Simulation summary

(2×1)-reconstructed Si(100) carrying one H on every dimer atom, etch step (*Ge)2(*SiH)SiF + HF(g) → (*Ge)(*SiH)SiF2 + *GeH (HF breaking the Si-Ge back bond; Ge in place of two of the site's Si neighbours), 1.18 nm² supercell by transition-state theory on rev-vdW-DF2//r2SCAN+rVV10 (remark: r2SCAN+rVV10 missed its lab check on barriers) => log10 of the rate in s⁻¹ at which a free site reacts over the barrier with the gas at 1 Torr, 25 °C -14.6, log10 of the rate in s⁻¹ at which a free site reacts over the barrier with the gas at 1 Torr, 250 °C -7.0, log10 of the rate in s⁻¹ at which a free site reacts over the barrier with the gas at 1 Torr, 600 °C -2.9, log10 of the first-order rate constant in s⁻¹ for reaction of the adsorbed reactant at 25 °C -10.0, log10 of the first-order rate constant in s⁻¹ for reaction of the adsorbed reactant at 250 °C -0.5, log10 of the first-order rate constant in s⁻¹ for reaction of the adsorbed reactant at 600 °C 4.6
InP, C_In center by DD-RSH-CAM (remark: this method missed its lab check) => (+/0) charge transition level above the VBM 1.07 eV, (+/0) charge transition level below the CBM 0.38 eV
InGaZnO4 with an amorphous structure, Ga atom (bonded to 5 O; 3.98 Å from the defect) at interstitial H (charge -1; as H on metal; nearest metals Zn at 1.6 Å, In at 1.9 Å, Zn at 2.6 Å, Ga at 3.0 Å and In at 3.3 Å) by HSE06 on r2SCAN geometries (remark: such values missed their lab check; a learned potential made the glass; usually not the lowest form at this charge; the sign means little, as η is near 1) => ⁷¹Ga C_Q -13.8 MHz
amorphous WO3 with 4.1 × 10¹⁴ OH/cm² (model of W native oxide), reaction Hacac → acac* + H* (by O-H scission; Hacac = acetylacetone (enol)), 1.46 nm² periodic slab, gas held at 10 Pa by transition-state theory on rev-vdW-DF2//r2SCAN+rVV10 (remark: this method missed its lab check on sticking probabilities; from a constrained structure, not a true saddle; one patch of a glass that a learned potential made; with estimated vibrations) => Arrhenius activation energy of the reaction from the adsorbed state at 250 °C 0.62 eV, log10[k(250 °C)/s⁻¹] for the adsorbed precursor state reacting 7.0, base-10 logarithm of the reverse rate coefficient in s⁻¹ at 250 °C 5.3, log10(forward TOF / s⁻¹) at 250 °C, without the back reaction 0.1
antipolar orthorhombic (Pbca) ZrO2 with Ti on 6.25% of the cation sites, clamped to the polar phase's (001) plane at 0% biaxial strain, in its own lowest orientation, one quasi-random Zr30Ti2O64 cell by HSE06 on r2SCAN+rVV10 geometries (remark: not checked against measurements) => film energy relative to the polar orthorhombic phase (Pca2_1) film 0.8 meV per formula unit
tetragonal ZrO2 in P4_2/nmc, Si_Zr center, optimal growth conditions for doping, Si at -7.19 eV and Zr at -8.96 eV on a chemical-potential scale where the pure elements are 0 by r2SCAN with HSE06 band edges (remark: not checked against measurements) => formation energy in the +3 charge state with the Fermi level at the valence band maximum -2.72 eV, formation energy in the 0 charge state with the Fermi level at the valence band maximum 1.39 eV, formation energy in the -1 charge state with the Fermi level at the valence band maximum 8.04 eV, formation energy in the -2 charge state with the Fermi level at the valence band maximum 13.29 eV, formation energy ΔE_f with the Fermi level at the center of the bandgap 1.39 eV
cubic RuAl in Pm-3m, N_i center by RPBE (remark: not checked against measurements) => defect formation energy relative to the lowest-energy N site at the Ru-rich limit where a native defect becomes spontaneous 0.00 eV, defect formation energy relative to the lowest-energy N site at the Al-rich limit where a native defect becomes spontaneous 0.00 eV, relative formation energy of N (most stable site = 0) at chemical potentials midway between the two limits 0.00 eV
cyclo-C(CH3)CH2CH2CH2CH_ads at the Ir(211) surface by optB88-vdW//rev-vdW-DF2 (remark: the same calculation in rev-vdW-DF2 missed its lab check on binding energies) => ΔG of adsorption at 200 °C and a pressure of 10 Pa, harmonic adsorbate model -0.85 eV, ΔG of adsorption at 300 °C and a pressure of 10 Pa, harmonic adsorbate model -0.57 eV, ΔG of adsorption at 400 °C and a pressure of 10 Pa, harmonic adsorbate model -0.29 eV
tetragonal TiAl3 in I4/mmm, V_Al–B complex, most stable Al vacancy site, B with 4 Ti and 8 Al neighbors by r²SCAN (remark: not checked against measurements) => interstitial B–vacancy binding energy without zero-point correction (positive = attractive) 1.76 eV, ZPE-corrected binding energy of interstitial boron to the vacancy (positive for attraction) 1.80 eV
clean (0001) surface of ruthenium, reaction HfCp(NMe2)3 → C11H22HfN3* + H* (by C-H scission; HfCp(NMe2)3 = (cyclopentadienyl)tris(dimethylamido)hafnium), surface cell area 1.01 nm² by RPBE//r2SCAN+rVV10 (remark: not checked against measurements) => adsorbed-product state energy with respect to the isolated reactants 0.64 eV
isolated Ir adatom on the bare AlN(10-10) surface by transition-state theory on r2SCAN+rVV10 (remark: this method missed its lab check on barriers; assumes that the spin changes freely along the path) => Γ_hop per path in the easiest direction at 25 °C 3.4e+06 s⁻¹, Γ_hop per path in the easiest direction at 100 °C 5.1e+07 s⁻¹, Γ_hop per path in the easiest direction at 250 °C 1.2e+09 s⁻¹, Γ_hop per path in the easiest direction at 400 °C 6.5e+09 s⁻¹
amorphous TiO2 with 4.1 OH per nm², reaction O-[C6H11]* + HfCl4 → O-HfCl3* + [C6H11]Cl at a full inhibitor layer of 3-hexyne (bound by hexyne + H* → C6H11*; 2.7 per nm²), 1.46 nm² cell by rev-vdW-DF2//r2SCAN+rVV10 (remark: not checked against measurements; one patch of a glass that a learned potential made) => adsorbed-product state energy with respect to the isolated reactants -0.76 eV, reaction energy including product desorption, relative to the separated reactants -0.30 eV
hydroxylated wurtzite ZnO(0001) (5.6 bridging OH/nm²), surface O atom (bonded to 4 Zn; 1.7 Å below the surface's top heavy atom; one of 6 alike) by PBEsol ΔSCF on r2SCAN+rVV10 geometries (remark: the slab has an unscreened polarization field; the slab's own field lowers the top's lines by roughly 0.2 eV against the substrate's) => XPS chemical shift of O 1s from the substrate component -0.02 eV
gaseous AuMe3(N2) by PBE0-D3(BJ) => closest Au-C separation between the central atom and its ligands 2.012 angstrom, maximum Au-C distance between the central atom and its ligands 2.108 angstrom, coordination bond length Au-N, central atom to ligand 2.133 angstrom, IAO atomic charge at the Au center 0.99 e, QTAIM charge on the central Au 0.51 e
a-Ta2O5 (4.7 OH/nm²), dicarbonyl(cyclopentadienyl)(ethyl)ruthenium adsorbed, surface cell area 1.27 nm² by transition-state theory on rev-vdW-DF2//r2SCAN+rVV10 (remark: not checked against measurements; one patch of a glass that a learned potential made; the slab has a lower form) => Arrhenius parameter E_a of molecular desorption at 250 °C 0.88 eV, log10 of the molecular desorption rate constant in s⁻¹ at 150 °C 7.8, log10 of the molecular desorption rate constant in s⁻¹ at 250 °C 9.9, log10 of the molecular desorption rate constant in s⁻¹ at 350 °C 11.2, log10 of the molecular desorption rate constant in s⁻¹ at 450 °C 12.2
β-ZrF4 (-111) facet, reaction Zr(hfac)* + 3 F* → Zr vacancy + ZrF3(hfac)(g) at a top Zr atom (originally bonded to 6 F), 1.80 nm² supercell by ωB97M-V//r2SCAN+rVV10 (remark: not checked against measurements) => desorption energy of the etching product 2.80 eV